Calculated properties

With r2SCAN meta-GGA, we obtain for Zr3CN2 (#164) a V/N of 12.4 Å³ per atom.